Calculated properties

Compound, Symmetry, Case, Method, Remark, Result
Sc4Sb3Se, "Pm-3m, No. 221", with the lattice vectors of Sc4As3Se, r2SCAN+SOC, -, D(E) averaged from about 0.2 eV below to about 0.2 eV above E_F 0.239 states/eV per atom
TaVB4, "P6/mmm, No. 191", -, AM05, -, D(E) averaged from about 0.2 eV below to about 0.2 eV above E_F 0.395 states/eV per atom
Mo3Al, "Immm, No. 71", -, optB88-vdW, -, D(E) averaged from about 0.2 eV below to about 0.2 eV above E_F 0.788 states/eV per atom; mean Fermi speed 3.625 10⁵ m/s
CdZrNi2, "P4/mmm, No. 123", -, HSE, -, D(E) averaged from about 0.2 eV below to about 0.2 eV above E_F 0.540 states/eV per atom; mean Fermi speed 5.108 10⁵ m/s; isotropic shear modulus μ (Hill approximation) 41.08 GPa; VRH-averaged elastic modulus E 109.6 GPa; C11 157.6 GPa; C12 114.3 GPa
TaWNbRu, "F-43m, No. 216", -, LDA, -, D(E) averaged from about 0.2 eV below to about 0.2 eV above E_F 0.574 states/eV per atom; isotropic shear modulus μ (Hill approximation) 123.3 GPa; VRH-averaged elastic modulus E 321.9 GPa; C11 481.9 GPa; C12 171.9 GPa; C44 105.8 GPa
gamma-CuTi-type TiAg, -, -, HSE, "doubtful: the average over energy may be far from the value at the Fermi level itself, and can even change the other way", D(E) averaged from about 0.2 eV below to about 0.2 eV above E_F 0.277 states/eV per atom
RuTi3CN, Amm2, on the lattice of HfTi3CN, HISS, -, D(E) averaged from about 0.2 eV below to about 0.2 eV above E_F 0.401 states/eV per atom
MoZn2, R-3m, on the lattice of MoPd2, HSE, -, D(E) averaged from about 0.2 eV below to about 0.2 eV above E_F 0.393 states/eV per atom; mean Fermi speed 5.373 10⁵ m/s
TaNbWRu3, "Pm, No. 6", -, BLYP, -, D(E) averaged from about 0.2 eV below to about 0.2 eV above E_F 0.448 states/eV per atom
Ti4IrAg, "P4/mmm, No. 123", -, GGA-PBEsol, -, D(E) averaged from about 0.2 eV below to about 0.2 eV above E_F 0.533 states/eV per atom; isotropic shear modulus μ (Hill approximation) 73.00 GPa; VRH-averaged elastic modulus E 188.8 GPa; C11 267.6 GPa; C12 91.19 GPa; C13 122.5 GPa
Y2LiSi2, "P4/mbm, No. 127", with the lattice vectors of Y2IrSi2, r²SCAN, doubtful, D(E) averaged from about 0.2 eV below to about 0.2 eV above E_F 0.454 states/eV per atom
Ti2TaSn, "Fm-3m, No. 225", -, MS-B86bl, -, D(E) averaged from about 0.2 eV below to about 0.2 eV above E_F 0.792 states/eV per atom; mean Fermi speed 3.155 10⁵ m/s
ZrAgCd2, P4/mmm, on the lattice of ZrAgIn2, r²SCAN, -, D(E) averaged from about 0.2 eV below to about 0.2 eV above E_F 0.963 states/eV per atom; mean Fermi speed 3.633 10⁵ m/s; unscreened plasma energy averaged over polarisation directions 4.653 eV; unscreened plasma energy in the basal plane 4.516 eV; Drude ħω_p (c-axis component) 4.915 eV; (ρλ)_avg over directions 10.09 10⁻¹⁶ Ω m²
SrAg2GaSn, "Imm2, No. 44", -, GGA-PBEsol, -, D(E) averaged from about 0.2 eV below to about 0.2 eV above E_F 0.480 states/eV per atom; isotropic shear modulus μ (Hill approximation) 23.37 GPa; VRH-averaged elastic modulus E 62.34 GPa; unscreened plasma energy averaged over polarisation directions 4.925 eV; (ρλ)_avg over directions 14.53 10⁻¹⁶ Ω m²; ν_H 0.334
Mn2CoIn, F-43m, -0.5% biaxial strain in the (111) plane, GGA-PBEsol, not the ground state, D(E) averaged from about 0.2 eV below to about 0.2 eV above E_F 0.952 states/eV per atom; mean Fermi speed 2.507 10⁵ m/s; spin polarisation of the electronic states near the Fermi level -43.12 %; largest on-site spin moment 3.338 μ_B; strain energy per atom 0.674 meV per atom; mean in-plane stress (negative in compression) -1.235 GPa
ScRh2Pt, "P4/mmm, No. 123", -, GGA-PBEsol, -, D(E) averaged from about 0.2 eV below to about 0.2 eV above E_F 0.829 states/eV per atom; mean Fermi speed 4.483 10⁵ m/s; isotropic shear modulus μ (Hill approximation) 114.1 GPa; VRH-averaged elastic modulus E 291.7 GPa; C11 328.2 GPa; C12 158.1 GPa